gallium mononitride, complex of an iron-on-gallium substitution and a phosphorus-on-nitrogen substitution (Fe(Ga)–P(N)), charge -1, spin 2, about Cs symmetry, nucleus: Fe with 3 N at 1.99 to 2.07 Å and 1 P at 2.25 Å, part of the defect and with the most spin; HSE06 (remark: transition-metal guests' couplings missed their lab check; the orbital term is left out, and may be large); isotropic ⁵⁷Fe hyperfine coupling constant A_iso -12.2 MHz; ⁵⁷Fe dipolar hyperfine parameter A_dip (A∥ = A_iso + 2A_dip) 5.55 MHz
β-gallium sesquioxide (#12), complex of a calcium-on-gallium substitution and an iron-on-gallium substitution (Ca(Ga)–Fe(Ga)), charge +1, spin 3/2, on the Ga site with 6 O at a mean 2.00 Å and the Ga site with 6 O at a mean 2.00 Å, about C1 symmetry, nucleus: Fe with 6 O at 1.74 to 1.96 Å, part of the defect and with the most spin; PBEsol on HSE06 geometries (remark: transition-metal guests' couplings missed their lab check; the ground state is unsure; the orbital term is left out, and may be large); isotropic ⁵⁷Fe hyperfine coupling constant A_iso -13.1 MHz; ⁵⁷Fe dipolar hyperfine parameter A_dip (A∥ = A_iso + 2A_dip) -0.62 MHz